Calculated properties

orthorhombic Ta-Nb-Pt compound TaNb3Pt8 in Immm, No. 71 was studied in r²SCAN, where its mass density equals 17.24 g/cm3, its avg. NN distance rNN equals 2.745 Å, its a-axis length equals 4.805 Å, its cell length b equals 8.428 Å, its lattice parameter c equals 9.610 Å and its mean Ta–neighbor distance (10 nearest neighbors) equals 2.777 Å.